Calculated properties

monoclinic HfO2 (P21/c), Sc on Hf's site, charge -1
functional: r²SCAN
5th shortest Sc–O interatomic distance: 2.22 angstrom
spring constant along the line from scandium to the 5th closest oxygen atom: 1.2 eV/Å²
6th shortest Sc–O interatomic distance: 2.26 angstrom
spring constant along the line from scandium to the 6th closest oxygen atom: -0.3 eV/Å²
7th shortest Sc–O interatomic distance: 2.31 angstrom
spring constant along the line from scandium to the 7th closest oxygen atom: -0.4 eV/Å²